First-principles data

| compound | symmetry | system | functional | V/N [Å3/atom] |
|---|---|---|---|---|
| TaCs3Se4 | No. 121 | at 1.5 GPa | HSE06 hybrid DFT | 46.7 |
| GaAlIn2Zr4 | No. 65 | - | r2SCAN meta-GGA | 20.5 |
| PtRu3 | No. 44 | - | HSE06 hybrid DFT | 13.6 |
| Sb2Ga2SSe5 | No. 8 | +1.5% uniaxial strain along [001] | PET-MAD-S 1.6+D3(BJ) (machine-learned potential) | 24.3 |
| GaTa2C | No. 166 | - | SevenNet-0 (machine-learned potential) | 14.6 |
| TiTa3 | Fm-3m | - | sX-LDA | 16.9 |
| In5Ga3As5Sb3 | R3m | +1.2% biaxial strain in the (0001) plane | DFT (PBEsol) | 29.0 |
| SnCd3STe3 | P3m1 | -0.8% biaxial strain in the (11-20) plane | MS0 | 33.4 |
| Bi2Sb2STe5 | No. 10 | +0.5% biaxial strain in the (001) plane | HSE06+D3 | 32.0 |
| Ga3Al2P4As | R3m | +0.5% biaxial strain in the (0001) plane | TPSS | 21.3 |
| HfTa2Se4 | C2/m | - | PET-OMat-S (machine-learned potential) | 20.6 |
| Y5Ge3 | No. 193 | - | PET-OMat-S (machine-learned potential) | 25.2 |